HSE06 gives As on Si's site next to Mg on Si's site in 4H-SiC (P63mc) (4H polytype, charge 0, spin 1/2, on the quasi-cubic site of Si and the quasi-cubic site of Si, about C1 symmetry, nucleus: Mg with 4 C at 2.06 to 2.17 Å, part of the defect, 2.17 Å from the atom with the most spin) a ²⁵Mg quadrupolar coupling constant C_Q of 16.4 MHz, an asymmetry parameter η of 0.21, a spin density integrated over the atom's Voronoi cell of 0.056 electrons, a spin-up minus spin-down s occupation in the atom's PAW sphere of -0.001 electrons, a PAW-sphere p spin population of the atom of 0.017 electrons and a N_d↑ − N_d↓ in the atom's PAW sphere of 0.006 electrons.
HSE06 gives Fe on Mg's site in MgO (Fm-3m) (charge 0, spin 2, about C2h symmetry, nucleus: Mg with 6 O at 2.06 to 2.11 Å, 4.21 Å from the atom with the most spin, mean of 4 alike) a ²⁵Mg quadrupolar coupling constant C_Q of -1.25 MHz, an asymmetry parameter η of 0.20, a spin density integrated over the atom's Voronoi cell of 0.003 electrons, a spin-up minus spin-down s occupation in the atom's PAW sphere of 0.001 electrons and a PAW-sphere p spin population of the atom of 0.001 electrons.